Simulation summary

hexagonal calcium zirconium nitride (CaZr$_3$N$_4$) (P6$_3$/mmc, no. 194), Hf dopant on a Zr site (HfZr) (site 2 of 2), 1/18 substitution by OFR2 → electronic DOS in a window of about ±0.4 eV centered on the Fermi energy 0.252 states/eV per atom
triclinic intermetallic Ni$_6$AgCu (P$\bar{1}$, no. 2) by HISS → electronic DOS in a window of about ±0.4 eV centered on the Fermi energy 0.157 states/eV per atom, spin polarization around the Fermi energy 26.92 %, largest single-site spin moment (m$_{max}$) 0.902 μ_B
trigonal intermetallic Au$_2$Ag$_7$ (P$\bar{3}$1m, no. 162), Pt dopant on an Ag site (PtAg) (next to 10 Ag and 2 Au), 1/21 substitution by BEEF-vdW (remark: doubtful) → electronic DOS in a window of about ±0.4 eV centered on the Fermi energy 0.256 states/eV per atom
monoclinic intermetallic Sr$_6$LiMgIn$_4$ (C2/m, no. 12) by rev-vdW-DF2 → electronic DOS in a window of about ±0.4 eV centered on the Fermi energy 0.726 states/eV per atom
NbRh (P4/mmm), Na substituting for Rh, 1 in 16 by r²SCAN → electronic DOS in a window of about ±0.4 eV centered on the Fermi energy 0.791 states/eV per atom
rhombohedral chromium titanium zirconium nitride (Cr$_2$TiZr$_2$N$_5$) (R3m, no. 160) by r²SCAN (remark: not the ground state) → electronic DOS in a window of about ±0.4 eV centered on the Fermi energy 0.281 states/eV per atom, spin polarization around the Fermi energy -18.99 %, largest single-site spin moment (m$_{max}$) 2.392 μ_B
triclinic intermetallic W$_2$Mo$_8$AlNi (P$\bar{1}$, no. 2) by PBEsol → electronic DOS in a window of about ±0.4 eV centered on the Fermi energy 0.848 states/eV per atom, G$_{Hill}$ 104.0 GPa, VRH Young's modulus 274.8 GPa, highest phonon frequency at q = 0 for the cell used in the calculation 340.3 1/cm, mixing energy relative to WMo$_4$Al and WMo$_4$Ni in the C2/m structure 6.698 meV/atom, ν$_H$ 0.322
cubic scandium zinc oxide (Sc$_3$ZnO) (Pm$\bar{3}$m, no. 221) by PBEsol → electronic DOS in a window of about ±0.4 eV centered on the Fermi energy 0.490 states/eV per atom
IrMo₃PtRu (#38) by N12 → electronic DOS in a window of about ±0.4 eV centered on the Fermi energy 0.860 states/eV per atom
tetragonal intermetallic CaRu$_4$Sn$_6$ (I$\bar{4}$2m, no. 121) by HSE06 → electronic DOS in a window of about ±0.4 eV centered on the Fermi energy 0.434 states/eV per atom
L21 NbNi$_2$Sn by WC → electronic DOS in a window of about ±0.4 eV centered on the Fermi energy 0.729 states/eV per atom
tetragonal iridium copper oxide (IrCuO$_4$) (I4$_1$md, no. 109), neutral Ir monovacancy (VIr), 24-atom simulation cell by HSE06 → electronic DOS in a window of about ±0.4 eV centered on the Fermi energy 0.290 states/eV per atom
6H-BaRuO3 (P63/mmc), P substituting for O (site 2 of 2), 1 in 18 by r²SCAN+D3(BJ)-ATM → electronic DOS in a window of about ±0.4 eV centered on the Fermi energy 0.591 states/eV per atom
tetragonal As1 P1 Sc2 (P4/mmm, no. 123), Sb dopant on an As site (SbAs), 1/8 substitution by optB88-vdW → electronic DOS in a window of about ±0.4 eV centered on the Fermi energy 0.139 states/eV per atom
orthorhombic Al1 In2 Pd1 Rh2 Zr3 (Amm2, no. 38) by r²SCAN → electronic DOS in a window of about ±0.4 eV centered on the Fermi energy 0.468 states/eV per atom, mixing energy relative to Zr$_3$Rh$_2$PdAl$_3$ and Zr$_3$Rh$_2$PdIn$_3$ in the P$\bar{6}$2m structure -9.559 meV/atom
hexagonal intermetallic YCu$_3$Al$_2$ (P6/mmm, no. 191), neutral Al monovacancy (VAl), 54-atom simulation cell by r²SCAN+SOC → electronic DOS in a window of about ±0.4 eV centered on the Fermi energy 0.431 states/eV per atom